rev-vdW-DF2 on r²SCAN+rVV10 geometries gives single Sr atom on suspended single-layer 1T-PtS2 with one V_S in the top face (remark: not checked against measurements; assumes that the spin changes freely) an E_b(top→bottom) through the sheet, referenced to the landing site of 2.86 eV and a crossing barrier from the lower face to the upper face, with the landed adatom as initial state of 2.77 eV.